Computed values

tetragonal Al2PN (P4/mmm) by AM05 => theoretical band gap 0.00 eV
In3AlP3As (Cm) by PET-OMat-S (machine-learned potential) => volume 25.6 Å³/atom
BaPdZn2Si (I4mm), +3% shear strain between [110] and [001] by PBEsol (remark: without LO-TO splitting) => highest zone-center phonon frequency 285 cm-1
BAl3PSb3 (R3m) by PET-MAD-S 1.6 (machine-learned potential) => shear modulus (Hill average) 18.91 GPa, Young's modulus (Hill average) 51.24 GPa, elastic constant C11 70.50 GPa, elastic constant C12 55.04 GPa, elastic constant C13 36.77 GPa, elastic constant C33 141.1 GPa